r2SCAN meta-GGA run on CuMo [Pmma] finished: cell volume per atom = 14 Å³/atom
DFT-LDA run on AgNCO [Cmcm] finished: cell volume per atom = 13 Å³/atom